First-principles data

The reaction MoF6 → MoF5* + F* at a full inhibitor layer of butylphosphonic acid (bound by BuPO3H2 + OH* → PC4H10O3* + H2O; 3.4 per nm²), less one molecule per cell, on amorphous SiO2 with 4.1 OH per 100 Å² of surface (10 Pa gas pressure, 1.45 nm² cell) was studied in transition-state theory on optB88-vdW//r²SCAN+rVV10 (remark: not checked against measurements; an unconfirmed saddle; one patch of a glass that a learned potential made; the slab has a lower form; with estimated vibrations), where its decadic logarithm of the rate coefficient in s⁻¹ for reaction out of the adsorbed state at 400 °C equals 1.9.